Calculations on the dissociation of adsorbed SiH₄ into adsorbed SiH₃ and H on O-precovered Mo(110) (10.7 O atoms per nm²) (slab area 1.12 × 10⁻¹⁴ cm² per cell) with RPBE//rev-vdW-DF2 (remark: the layer rearranges into a lower form than its reference; the layer rearranges into a higher form than its reference, and a lower one may exist; an adsorbed state may be short-lived; the layer has a lower arrangement that the search missed) yield a reverse barrier referenced to the products adsorbed separately of 1.47 eV.